DFT results

K3Cu2O4 (space group Cmcm) (at 600 K) was studied in r2SCAN meta-GGA, where its phonon frequency at 50% of cumulative κ_lat (grain size 100 nm) equals 67 cm-1 and its phonon frequency at 90% of cumulative κ_lat (grain size 100 nm) equals 380 cm-1.
stannite Cu2CdGeS4 (at 300 K) was studied in r2SCAN meta-GGA, where its phonon frequency at 50% of cumulative κ_lat (grain size 100 nm) equals 45 cm-1 and its phonon frequency at 90% of cumulative κ_lat (grain size 100 nm) equals 85 cm-1.
Within r²SCAN+rVV10, Mn3Si2Te6 (space group P-31c) (at 300 K) is found to have a phonon frequency at 50% of cumulative κ_lat (grain size 100 nm) of 41 cm-1 and a phonon frequency at 90% of cumulative κ_lat (grain size 100 nm) of 88 cm-1.
Within r2SCAN meta-GGA, PtGaTaO6 (space group P42nm) (at 600 K) is found to have a phonon frequency at 50% of cumulative κ_lat (grain size 100 nm) of 87 cm-1 and a phonon frequency at 90% of cumulative κ_lat (grain size 100 nm) of 233 cm-1.
Within r²SCAN+rVV10, Al2TeS2 (space group I41md) (at 600 K) is found to have a phonon frequency at 50% of cumulative κ_lat (grain size 100 nm) of 52 cm-1 and a phonon frequency at 90% of cumulative κ_lat (grain size 100 nm) of 196 cm-1.
KPdZrF7 (space group Pnna) (at 300 K) was studied in r2SCAN meta-GGA, where its phonon frequency at 50% of cumulative κ_lat (grain size 100 nm) equals 52 cm-1 and its phonon frequency at 90% of cumulative κ_lat (grain size 100 nm) equals 336 cm-1.
Within r2SCAN meta-GGA, YWN3 (space group Ama2) (at 300 K) is found to have a phonon frequency at 50% of cumulative κ_lat (grain size 100 nm) of 86 cm-1 and a phonon frequency at 90% of cumulative κ_lat (grain size 100 nm) of 279 cm-1.
Within r2SCAN meta-GGA, Sr5CaO6 (space group C2/m) (at 300 K) is found to have a phonon frequency at 50% of cumulative κ_lat (grain size 100 nm) of 82 cm-1 and a phonon frequency at 90% of cumulative κ_lat (grain size 100 nm) of 171 cm-1.